According to HISS+SOC, monoclinic Cd1 Ga1 In1 Se2 Te2 in #5 has a calculated widest gap near the Fermi level of 1.981 eV and a calculated gap between filled and empty levels of 1.981 eV.